DFT results

A neutral missing As atom (v_As) (site 1 of 2) in Ga2PAs (space group #8) (32-atom cell, chemical potentials of the pure elements) was studied in r²SCAN+D3(BJ)-ATM+SOC (remark: doubtful: it includes the strain energy of another functional's geometry), where its formation energy equals 4.0 eV.
Within PBE+D3(BJ), MoVS2Se2 (space group #156) is found to have a lattice constant a of 3.213 Å and a lattice constant c of 12.15 Å.
An atomically thin sheet of 3R-molybdenum(IV) sulfide (space group #160) (4 ML) was studied in PBE+D3(BJ), where its electron effective mass equals 0.76 m_e.
Within GGA-PBEsol, a slab model of the (001) surface of AgCuSn (roughly 13 angstroms thick) is found to have a work function of 4.5 eV.
A neutral missing N atom (v_N) in willemite-II trisilicon tetranitride (cell size N_atoms = 28) was studied in PBEsol+D3, where its net spin moment of the cell equals 1 μB and its largest spin moment on one atom equals 0.202 μB.
Within PBE+D3(BJ), an atomically thin sheet of InGaSe2 (space group #8) (1 monolayer) is found to have a cleavage energy of 0.3 J/m2.
Within r²SCAN+D3(BJ), a sheet of LiAuI4 (space group P21/c) (2 layers) is found to have a cleavage energy of 0.3 J/m2.
As measured, bulk Sb2S3 (stibnite, Pnma) has a band gap of 1.72 eV. Within PBEsol+D3(BJ), an atomically thin sheet of antimony(III) sulfide (Sb2S3) (space group #12) (3 ML) is found to have a calculated band gap of 0.8 eV.
BaCdSbF (space group #129) was studied in HSE06@PBE, where its calculated smallest direct gap equals 0.841 eV.
Within GGA-PBE, the (010) surface of TaWMo2 (space group Cmm2) (11.4 Å film) is found to have a surface energy of 2.8 J/m2.
Within r²SCAN, a neutral missing Li atom (v_Li) (site 1 of 2) in Li3Al2GaO6 (space group #12) (48-atom cell, chemical potentials of the pure elements) is found to have a formation energy of 5.4 eV.
The (001) surface of W2MoSi6 (space group C222) (13.2 Å film) was studied in r²SCAN (remark: doubtful: it includes the strain energy of another functional's geometry), where its surface energy equals 2.1 J/m2.
Within RPBE, bcc columbium is found to have a density of states within about 0.2 eV of the Fermi level of 1.479 states/eV per atom and a mean Fermi velocity of 5.730 10⁵ m/s.
The (010) face of Hf3C2N (space group #71) (film 4.6 angstroms in thickness) was studied in GGA-PBEsol, where its surface energy equals 2.1 J/m2.
1T-platinum(IV) selenide was studied in GGA-PBE (remark: doubtful: it includes the strain energy of another functional's geometry), where its formation energy equals -0.4 eV/atom.
Within GGA-PBEsol, InGa5P6 (space group Cm) is found to have a lattice constant a of 6.748 Å, a lattice constant b of 11.69 Å, a lattice constant c of 6.748 Å, a density of 4.295 g/cm³, a mean distance to the nearest neighbour of 2.365 Å and a β of the conventional cell of 109.5 °.
AlInSbBi (space group #25) was studied in optB88-vdW, where its density of states within about 0.4 eV of the Fermi level equals 0.316 states/eV per atom.
Within GGA-PBE, the (11-20) face of Li3InGa (space group #160) (film 4.5 angstroms in thickness) (remark: doubtful: it includes the strain energy of another functional's geometry) is found to have a surface energy of 0.7 J/m2.
An atomically thin sheet of HfSSe (space group #12) (1 monolayer) was studied in optB88-vdW, where its hole mass (harmonic mean over directions) equals 0.210 m_e.
Within r²SCAN+D3(BJ), As substituting for Te (site 6 of 9) in BiSbTe3 (space group P3m1) (3.7% As) is found to have a lattice constant a of 4.320 Å, a lattice constant c of 30.84 Å, a mean distance from the doped site to its 6 nearest neighbours of 3.058 Å and a change in volume per atom of -1.611 %.
Within vdW-DF, CsK3I2Br2 (space group #139) is found to have a volume of 46 Å³/atom.
Within GGA-PBE, an atomically thin sheet of molybdenum sulfoselenide (MoSeS) (space group #164) (1 monolayer) (remark: doubtful) is found to have an electron affinity of 3.6 eV.
Within PET-OMat-S (machine-learned potential), La2PtAu (space group Amm2) is found to have a formation energy of -1.0 eV/atom.
Within DFT-LDA, the (010) face of Ge5STe4 (space group #8) (film 6.2 angstroms in thickness) is found to have an electron affinity of 4.5 eV.
The (11-20) face of SnSi2Ge3 (space group #156) (6.1 Å film with H-terminated surfaces) was studied in GGA-PBEsol, where its electron affinity equals 3.3 eV.
Neutral antisite Mo on the Te sublattice (Mo_Te) in Mo2S3Te (space group #156) (cell size N_atoms = 24) was studied in rVV10, where its mean outward shift of the defect site's first shell of neighbours equals -0.059 Å and its largest shift of a host atom equals 0.079 Å.
Within RPBE, neutral H in an interstitial position (H_i) in diamond-cubic germanium (space group #227) (cell size N_atoms = 32) (remark: doubtful) is found to have a net spin moment of the cell of 0.184 μB and a largest spin moment on one atom of 0.024 μB.
Within GGA-PBEsol, neutral C in an interstitial position (C_i) in Fe2CoNiB2 (space group #42) (cell size N_atoms = 36) is found to have a density of states within about 0.4 eV of the Fermi level of 0.955 states/eV per atom, a spin polarisation near the Fermi level of -28.61 %, a net spin moment of the cell of 24.38 μB and a largest spin moment on one atom of 1.750 μB.
A neutral Zr interstitial (Zr_i) in ZrTiS4 (space group #164) (+1% biaxial strain in the (0001) plane, 24-atom supercell) was studied in PBE+D3(BJ), where its largest shift of a host atom equals 0.169 Å.
A slab model of the (10-10) surface of Al5GaN6 (thickness ≈ 9 Å, indexed as {11-20} in the underlying hexagonal cell, Sc substituted for the outermost Al) was studied in optB88-vdW, where its electron affinity equals 2.0 eV.
Within GGA-PBEsol, substitutional N on the O site (N_O) (site 3 of 3) in Mg3Zn2O5 (space group #166) (1/20 substitution) is found to have a lattice constant a of 3.000 Å, a lattice constant c of 36.66 Å, a mean distance from the doped site to its 6 nearest neighbours of 2.113 Å and a change in volume per atom of 0.339 %.
Within DFT-LDA, a neutral Mo vacancy in WMoN2 (space group Pmm2) (32-atom cell) is found to have a density of states within about 0.4 eV of the Fermi level of 0.435 states/eV per atom.